{"formula": "tetragonal HgMnS₂", "sg": "P4̄m2", "xc": "PBE", "remark": "not the ground state", "enthalpy of formation [eV per atom]": -0.35}
{"formula": "SrSnNb2O6", "sg": "P4/mmm", "xc": "PBEsol", "enthalpy of formation [eV per atom]": -2.46}